- (101)-oriented Y5GaAl4 surface (P4/mmm), film thickness 10.5 Å: hybrid DFT (HSE06) electron work function 3.39 eV
- PdAuIn2 (P-3m1): BLYP density of electronic states g(E) within roughly 0.2 eV on either side of the Fermi level 0.438 states/eV per atom, ⟨v_F⟩ 8.733 10⁵ m/s